Calculated properties

We ran B3LYP-D4/C-PCM on the cleavage of the Al–P bond by aqueous OH⁻ in the AlCl2(H2O)-PH2 cluster model of AlP (3 additional explicit water molecules, 1 M etchant, hydrolysis) (remark: this method missed its lab check; a lower path may exist; the metal has fewer neighbors than in many solids, so may react far more easily than its film; the metal may hold too few waters; ωB97M-V's barriers on metals are below measured ones) and found that its Gibbs free energy increase at 25 °C between the two points that define the ωB97M-V barrier is 61.7 kJ mol⁻¹.

When the breaking of the Hf-O bond in a cluster model of HfO2, Hf(OH)3-OHf(OH)3, on reaction with H3PO4 in the aqueous phase (no additional explicit waters, 1 M etchant, path with the incoming group binding the metal first) is calculated with B3LYP-D4/C-PCM (remark: this method missed its lab check; the metal has fewer neighbors than in many solids, so may react far more easily than its film; the metal may hold too few waters; ωB97M-V's barriers on metals are below measured ones; forms with a further bridge, which can be much lower, were left out), the Gibbs free energy increase at 25 °C between the two points that define the ωB97M-V barrier is 62.1 kJ mol⁻¹.

We ran B3LYP-D4/C-PCM on the aqueous oxidation of the Si-Si bond of SiF3-SiH2PH2 (a cluster model of phosphorus-doped silicon) by peracetic acid (3 further explicit waters, etchant at 1 mol/L, multistep oxidation) (remark: this method missed its lab check) and found that its Gibbs free energy increase at 25 °C between the two points that define the ωB97M-V barrier is 30.0 kJ mol⁻¹.

We ran B3LYP-D4/C-PCM on oxidation of the Ge-Ge bond of cluster-model germanium, Ge(GeH3)2(OH)-GeH3, by H2O2 with added HF in water (stepwise oxidation mechanism, with 3 additional explicit waters, etchant as a preformed complex at 1 M) (remark: this method missed its lab check; ωB97M-V's barriers for Ge and SiGe are far above those from measured etch rates) and found that its Gibbs free energy increase at 25 °C between the two points that define the ωB97M-V barrier is 112.6 kJ mol⁻¹.

When the aqueous cleavage of the Si-O bond of Si(OH)3-OGe(OH)3 (a cluster model of SiGe's oxide) by H3PO4 with H3O⁺ (3 further explicit waters, etchant at 1 mol/L, its parts already together, associative path) is calculated with B3LYP-D4/C-PCM (remark: this method missed its lab check), the Gibbs free energy increase at 25 °C between the two points that define the ωB97M-V barrier is 43.0 kJ mol⁻¹.

When water attack with NH3 assistance cleaving the Si–O bond in Si(OH)2–O of the cyclic SiO2 model Si(OH)2O(SiH2O)3, aqueous (plus 3 explicit H2O, etchant conc. 1 M, proceeding associatively) is calculated with B3LYP-D4/C-PCM (remark: this method missed its lab check), the Gibbs free energy increase at 25 °C between the two points that define the ωB97M-V barrier is 65.2 kJ mol⁻¹.

When the H3PO4-assisted hydrolysis of the Si–Si bond in the silicon cluster model SiH(SiH3)F-SiH3 in aqueous solution (plus 3 explicit H2O, etchant conc. 1 M, proceeding associatively) is calculated with B3LYP-D4/C-PCM (remark: this method missed its lab check), the Gibbs free energy increase at 25 °C between the two points that define the ωB97M-V barrier is 120.3 kJ mol⁻¹.

When Si-Si bond cleavage in Si(OH)3-SiF3 (a cluster model of silicon) by F⁻ in aqueous solution (plus 3 explicit H2O, etchant conc. 1 M, proceeding associatively) is calculated with B3LYP-D4/C-PCM (remark: this method missed its lab check), the Gibbs free energy increase at 25 °C between the two points that define the ωB97M-V barrier is 31.2 kJ mol⁻¹.